## amorphous In-Ga-Zn-O (In:Ga:Zn = 2:1:1), O atom (bonded to 4 In; 3.71 Å from the defect) at interstitial H (charge +1; as a hydroxyl; nearest metals In at 2.6 Å, In at 2.8 Å, In at 2.8 Å, In at 3.0 Å and Ga at 3.1 Å)
r2SCAN meta-GGA results
remark: such values missed their lab check; a learned potential made the glass
electric quadrupole coupling constant C_Q of the O-17 nucleus: 3.42 MHz
asymmetry η$_{Q}$ of the quadrupole coupling tensor: 0.44